Simulation summary

With RPBE//rev-vdW-DF2, we obtain for the reaction CHCHCCCHCHCC* → CCHCCCHCHCC* + H* on Rh(100) (remark: not checked against measurements) a reaction energy for separately adsorbed reactants and products of 0.15 eV.

Calculations on *HCHO → *HCO + *H on Ru(0001) predosed with chlorine to 5.9 atoms nm⁻² (1.02 nm² cell) with optB88-vdW//rev-vdW-DF2 (remark: not checked against measurements) yield a reaction energy for separately adsorbed reactants and products of -0.44 eV.

Calculations on the surface reaction CH$_{3}$NH$_{2}$* → CH$_{3}$NH* + H* over η2-CuAl(001) (Al/Cu termination, b < c < a setting) with RPBE//rev-vdW-DF2 (remark: not checked against measurements) yield a reaction energy for separately adsorbed reactants and products of -0.13 eV.

Calculations on the reaction O-Ti(OiPr)3* + O → O-Ti(OiPr)2(OCMe2)* + OH (hydrogen abstraction by a radical; following O-H* + Ti(OiPr)4 → O-Ti(OiPr)3* + iPrOH; the grafted Ti is bonded to one O and one OH of the surface) on hydroxylated (001) surface of anatase TiO$_{2}$, bearing 4.7 terminal OH groups per square nanometre (1.28 nm² cell) with r²SCAN+rVV10 (remark: not checked against measurements; its electronic state is in doubt) yield an E$_{rxn}$ (separated products vs. separated reactants) of -1.64 eV.

With optB88-vdW//rev-vdW-DF2, we obtain for the reaction Ta(CH3O)(NH2)* → Ta(NH2)* + CH3O* on N-terminated ε-TaN(10-11) (remark: this method puts whole depositions too far uphill) a reaction energy for separately adsorbed reactants and products of 0.16 eV.

Calculations on the dissociation step *CCHCC(O)CH₂CH₂CC → *CCCH₂CH₂CO + *CCHC on the (100) facet of Ir with optB88-vdW//rev-vdW-DF2 (remark: not checked against measurements) yield a reaction energy for separately adsorbed reactants and products of 0.25 eV.

With rev-vdW-DF2, we obtain for the HfN(100) surface step HfNCl(a) → HfCl(a) + N(a) (Hf/N-terminated face) (remark: this method puts whole depositions too far uphill) a reaction energy for separately adsorbed reactants and products of 2.89 eV.

With rev-vdW-DF2, we obtain for the reaction H2* → 2 H* on Al/Ir-terminated IrAl(110) precovered with 3.9 Al per nm² (1.02 nm² cell) (remark: not checked against measurements) a reaction energy for separately adsorbed reactants and products of -1.17 eV.

Calculations on the reaction Al(CH3CH(CH2)CH3)2(Me-amd)* → Al(CH3CH(CH2)CH3)(Me-amd)* + CH3CH(CH2)CH3* on Al/Ru-terminated RuAl(110) (Me-amd: N,N'-dimethylacetamidinate) with RPBE//rev-vdW-DF2 (remark: this method puts whole depositions too far uphill) yield a reaction energy for separately adsorbed reactants and products of -0.81 eV.

With RPBE//rev-vdW-DF2, we obtain for the reaction AlH2I* → AlH2* + I* on Al-terminated Ni2Al3(10-11) (remark: this method puts whole depositions too far uphill) a reaction energy for separately adsorbed reactants and products of -0.18 eV.

With HSE06-D3(BJ)//r²SCAN+rVV10, we obtain for the reaction SiH2Cl* → SiH2* + Cl* (decomposition of an adsorbed fragment; the group's Cl moves to a surface Ge atom that is three or more bonds from its site, and its Si atom bonds to a surface Ge atom that is two bonds from its site) at the two atoms of one dimer (Ge-SiH2Cl and Ge-Cl) on otherwise clean Ge(001)-2x1 strained in plane by −3.0% (2.41 nm² cell) (remark: not checked against measurements; the reference surface relaxed to a lower form) a reaction energy to the product, at the best site found of -0.01 eV.

Calculations on the reaction SiI3N(CH3)2* → N(CH3)2* + SiI3* on Si/Ti-terminated Ti5Si3(0001) with RPBE//rev-vdW-DF2 (remark: not checked against measurements; the program warned about an electronic state) yield a reaction energy for separately adsorbed reactants and products of -2.22 eV.